Calculated properties

intermetallic Ta2WRu in Fm-3m; LDA+SOC (remark: doubtful); DOS within ~0.2 eV of EF 0.479 states/eV per atom; mean carrier speed at the Fermi energy 2.940 10⁵ m/s